First-principles data

FeB-type titanium monosilicide (space group Pnma), O interstitial / r²SCAN / binding energy of one added O atom: 1.42 eV / volume that one added O atom takes up: 10.3 Å³ / change of the cell's net moment with one O atom added: 0.00 μB
Hf5Ge3B (space group P63/mcm), interstitial O / r²SCAN / binding energy of one added O atom: 2.13 eV / volume that one added O atom takes up: 10.8 Å³ / change of the cell's net moment with one O atom added: 0.00 μB
tetragonal Ba3Fe2TiO8 (space group P4/mmm), O self-interstitial / r2SCAN+U (remark: may include the filling of a band) / binding energy of one added O atom: 0.76 eV
CrB-type niobium monoboride (space group Cmcm), O interstitial / r²SCAN / binding energy of one added O atom: 0.14 eV / volume that one added O atom takes up: 9.9 Å³
tetragonal Ba3CaLaFe5O13 (space group P4/mmm), O self-interstitial / r2SCAN+U / binding energy of one added O atom: 0.57 eV / volume that one added O atom takes up: -1.0 Å³ / change of the cell's net moment with one O atom added: 0.85 μB / size of the change of volume on adding one O atom: 1.0 Å³
hexagonal Ti5BSb3 (space group P63/mcm), O interstitial / GGA-PBEsol / binding energy of one added O atom: 1.80 eV / volume that one added O atom takes up: 11.9 Å³ / change of the cell's net moment with one O atom added: 0.00 μB
rhombohedral Ti5Os4 (space group R-3), O interstitial / r²SCAN / binding energy of one added O atom: 2.90 eV / volume that one added O atom takes up: 6.2 Å³ / change of the cell's net moment with one O atom added: 1.64 μB
orthorhombic Ba5SrFe4O12 (space group Cmmm), O self-interstitial / r2SCAN+U / binding energy of one added O atom: 0.45 eV / volume that one added O atom takes up: 0.9 Å³ / change of the cell's net moment with one O atom added: 0.00 μB / size of the change of volume on adding one O atom: 0.9 Å³